{"compound": "NH₂O⁻ attack on a Si(GeH₃)(OH)₂-GeH₃ cluster representing SiGe with Si–Ge bond rupture in aqueous medium", "system": "3 extra explicit H2O, [etchant] = 1 M, associative pathway", "method": "r2SCAN-D4/SMD//B3LYP-D4", "remark": "this method missed its lab check", "Gibbs free energy of the product complex relative to the separated reactants at 25 °C [kJ/mol]": -97.2}
{"compound": "exchange reaction Si(CH₃)₃(N(CH₃)₂) (g) + SiH₂Cl₂ (g) → SiCl(CH₃)₂(N(CH₃)₂) (g) + SiH₂ClCH₃ (g)", "method": "transition-state theory with Eckart tunneling on PBE0-D3(BJ)//ωB97X-D3(BJ)", "remark": "not checked against measurements", "log₁₀ of the second-order rate constant (cm³ molecule⁻¹ s⁻¹) in the infinite-pressure limit at 100 °C": -41.2, "log₁₀ of the second-order rate constant (cm³ molecule⁻¹ s⁻¹) in the infinite-pressure limit at 200 °C": -35.8, "log₁₀ of the second-order rate constant (cm³ molecule⁻¹ s⁻¹) in the infinite-pressure limit at 300 °C": -32.3, "log₁₀ of the second-order rate constant (cm³ molecule⁻¹ s⁻¹) in the infinite-pressure limit at 400 °C": -29.8}
{"compound": "InGaZnO₄ in the amorphous phase", "system": "O atom (bonded to 2 Ga and 1 Zn; 2.81 Å from the defect) at interstitial H (charge -1; as a hydroxyl; nearest metals Zn at 2.5 Å, Ga at 2.7 Å, Zn at 2.7 Å, In at 2.8 Å and Zn at 2.8 Å)", "method": "r²SCAN", "remark": "such values missed their lab check; a learned potential made the glass; metals trap two of the electrons, and in HSE06 such forms are almost never as stable as charge +1; includes a lasting rearrangement of the glass", "nuclear quadrupole coupling constant C_Q of ¹⁷O [MHz]": 5.51, "ηQ": 0.59}
{"compound": "an adlayer of PhEt on Ru(10-15)", "system": "1.69 nm² cell, PhEt: ethylbenzene", "method": "RPBE//rev-vdW-DF2", "remark": "not checked against measurements; at best metastable in rev-vdW-DF2; a forced packing, past saturation", "average chemisorption or physisorption energy per adsorbate at 3.0 per nm², negative if bound [eV]": 0.47}
{"compound": "gallium dangling bond back-bonded to three nitrogen atoms near the interface of SiO₂ on polar Al₀.₂₅Ga₀.₇₅N faces", "system": "0.6 Å into the Al0.25Ga0.75N from interface 1, the metal face, (0001), of Al0.25Ga0.75N against SiO2, total charge 0, reaction: Ga• + H2 → Ga-H + H", "method": "r2SCAN+rVV10", "remark": "one path at one site in one model; the H2 is bound to the site; the released atom ends up bonded, not free; not checked against measurements", "initial-state energy relative to the isolated neutral dangling bond and gas-phase H₂ [eV]": -0.38, "ΔETS vs. DB⁰ + H₂(g) [eV]": 0.85, "formation energy of the final state from the neutral dangling bond and gas-phase H₂ [eV]": -0.21, "reaction energy from isolated reactants to isolated products [eV]": 1.26}
{"compound": "periclase (MgO)", "system": "Cᵢ migration, path: the lowest for long-range travel, charge 0", "method": "GGA-PBEsol", "remark": "the supercell may bias an open shell's anisotropy; not checked against measurements", "lowest slope of migration energy vs. tensile biaxial strain in the (001) plane among hop orientations [meV/%]": -175, "strain derivative of the migration barrier for biaxial strain in the (001) plane (tensile positive), maximum over orientations [meV/%]": 70, "lowest (signed) strain coefficient of the migration energy among orientations, under uniaxial tension along [110] [meV/%]": -124, "largest (most positive) strain coefficient of the migration energy among orientations, under uniaxial tension along [110] [meV/%]": 33}
{"compound": "NiSi(010) (clean surface, Pnma indexing, b = shortest axis)", "system": "reacted RuCp2 (rearranged), adsorption density 0.89 nm⁻²", "method": "r2SCAN on r2SCAN+rVV10 geometries", "remark": "the thin slab distorts; the surface is metastable, as it has a lower form; other products may be lower", "work function (WF) of the surface with the adsorbed species [eV]": 3.00}
{"compound": "LiNbO₃", "space_group": "No. 161", "system": "(112̄0) cleavage, LiNbO3-type structure, a corrugated cut whose sides interlock by 0.73 Å, with O outermost on both sides", "method": "r²SCAN", "longitudinal elastic constant normal to the plane [GPa]": 210}
{"compound": "ZrO₂ in the polar orthorhombic Pca2_1 structure with Y replacing 6.25% and Ce replacing 3.12% of the cations, charge-balanced by vacancies on 1.56% of the O sites", "system": "σ = 0, Zr₂₉Y₂CeO₆₃ SQS (one configuration), monodomain, direction 1 = longest axis, direction 3 = +P defined from the fluorite structure", "method": "HSE", "remark": "not checked against measurements", "second-order elastic constant C44 [GPa]": 80, "second-order elastic constant C55 [GPa]": 69, "second-order elastic constant C66 [GPa]": 103}
{"compound": "C₆H₆ overlayer on tetragonal MoSi₂(112) with Si termination", "system": "surface cell area 1.24 nm²", "method": "rev-vdW-DF2", "remark": "the surface itself rearranges; a forced packing, past saturation", "WF at 3.2 per nm² [eV]": 3.86, "mean Bader charge per adsorbate at 3.2 per nm² [e]": -0.95}
{"compound": "the aqueous cleavage of the Ge-Si bond of GeH(SiH3)F-SiH3 (a cluster model of SiGe) by HF2⁻", "system": "3 further explicit waters, etchant at 1 mol/L, associative path", "method": "ωB97M-V/SMD//B3LYP-D4", "remark": "this method missed its lab check; no saddle was found, so a constrained structure stands in for it", "TS2 electronic energy (Ge-Si bond breaks, vs. free reactants) [kJ/mol]": 94.5}
{"compound": "a-Al₂O₃ with F coverage of 7.2 nm⁻²", "system": "surface Al atom (bonded to F and 3 O; 1.6 Å below the adsorbate-free surface's top heavy atom) beside intact adsorbed HBr, adsorption density 0.90 nm⁻²", "method": "r2SCAN+rVV10", "remark": "one small patch, and a learned potential made the glass; the surface is metastable, as it has a lower form; a bond of the surface opens", "Al–F bond length [Å]": 1.65, "shortest Al-O bond distance [Å]": 1.76, "longest Al–O bond [Å]": 1.86}
{"compound": "a-In–Ga–Zn–O with cation ratio In:Ga:Zn = 4:1:1", "system": "O atom (bonded to 3 In; 2.73 Å from the defect) at an O vacancy holding two H (charge 0; as two H on metals; the missing O was bonded to 4 In; nearest metals In at 2.2 Å, In at 2.2 Å, In at 2.2 Å, In at 2.3 Å and In at 3.7 Å)", "method": "HSE06 on r2SCAN geometries", "remark": "such values missed their lab check; a learned potential made the glass; includes a lasting rearrangement of the glass", "nuclear quadrupole coupling constant C_Q of ¹⁷O [MHz]": 5.36}
{"compound": "a-In-Zn-O (cation ratio In:Zn = 1:3)", "system": "O atom (neighbours Zn at 1.95 Å (which has 4 O), Zn at 2.07 Å (4 O), Zn at 2.08 Å (4 O), In at 2.11 Å (5 O); 2.44 Å from the defect) at an O vacancy (charge 0; the missing O was bonded to 3 In and 1 Zn; nearest metals In at 2.0 Å, In at 2.0 Å, In at 2.7 Å, Zn at 2.7 Å and Zn at 2.9 Å)", "method": "HSE06 on r2SCAN geometries", "remark": "such values missed their lab check; a learned potential made the glass; it may ionize in a larger cell", "nuclear quadrupole coupling constant C_Q of ¹⁷O [MHz]": 2.15, "ηQ": 0.25}
{"compound": "bare, unpassivated (110) InP", "system": "surface In atom (bonded to 3 P, and to O of the adsorbate; 2.3 Å below the adsorbate-free surface's top heavy atom; one of 2 alike) beside reacted O3 (split into 3 × O (on In and P)), adsorption density 0.68 nm⁻²", "method": "HSE06 ΔSCF on r2SCAN+rVV10 geometries", "remark": "its lab check passed, but had no case like this; other products may be lower", "In 3d5/2 CLS relative to the substrate component [eV]": 0.06}
{"compound": "surface reaction CH₃OH* → CH₃O* + H* on the Si-terminated MnP-type RhSi(011) surface (axes b < a < c)", "method": "rev-vdW-DF2", "TS O···H distance (bond cleavage) [Å]": 1.27, "absolute value of the transition-state imaginary frequency, frozen slab [1/cm]": 1151, "q_Bader(ads) at the TS [e]": -0.36, "zero-point energy contribution to the forward activation barrier [eV]": -0.17}